| Crystal | Space group | Theory | Remark | Enthalpy of mixing ΔH$_{mix}$ from the R-3m end members Bi$_2$Se$_3$ and Sb$_2$Se$_3$ [meV/atom] |
|---|---|---|---|---|
| BiSb$_5$Se$_9$ | Cm | HSE12 | doubtful: it includes the strain energy of another functional's geometry | -1.973 |